Calculated properties

HSE06 on r2SCAN geometries run on amorphous oxide of In and Zn in the atomic ratio 2:1, H on metal at an O vacancy holding two H (charge 0) (remark: such values missed their lab check, which had only other elements; a learned potential made the glass; some sites aren't minima in HSE06; some sites include a lasting rearrangement of the glass) finished: ²H C_Q magnitude (mean of 16 sites) = 0.057 MHz, ²H quadrupole coupling e²qQ/h (C_Q), smallest magnitude among 16 sites = 0.035 MHz, ²H quadrupole coupling e²qQ/h (C_Q), largest magnitude among 16 sites = 0.079 MHz, standard deviation (1σ) of the magnitude of the ²H quadrupolar coupling constant C_Q over 16 sites = 0.012 MHz, magnitude of the ²H quadrupole coupling constant C_Q (e²qQ/h), mean of 10 sites bonded to 2 In = 0.054 MHz, magnitude of the ²H quadrupole coupling constant C_Q (e²qQ/h), mean of 3 sites bonded to 1 In and 1 Zn = 0.067 MHz
HSE06 on r2SCAN geometries run on amorphous oxide of In and Ga in the atomic ratio 2:1, hydroxyl's H at interstitial H (charge +1) (remark: such values missed their lab check, which had only other elements; a learned potential made the glass; some sites include a lasting rearrangement of the glass) finished: ²H C_Q magnitude (mean of 33 sites) = 0.226 MHz, ²H quadrupole coupling e²qQ/h (C_Q), smallest magnitude among 33 sites = 0.142 MHz, ²H quadrupole coupling e²qQ/h (C_Q), largest magnitude among 33 sites = 0.291 MHz, standard deviation (1σ) of the magnitude of the ²H quadrupolar coupling constant C_Q over 33 sites = 0.045 MHz, mean abs(C_Q) of ²H over 7 sites where the attached O is coordinated by 2 In = 0.267 MHz, unsigned quadrupolar coupling C_Q of the ²H nucleus, average of the 4 sites where its oxygen atom has bonds to 2 In and 1 Ga = 0.255 MHz